Calculated properties

r²SCAN predicts that chalcopyrite copper gallium diselenide (at 300 K) has a percentage ratio of third-order to harmonic forces under classical thermal sampling of 21, a percent of heat-carrying phonon scattering due to four-phonon processes of 15 and an off-diagonal contribution to lattice thermal conductivity in percent of 2.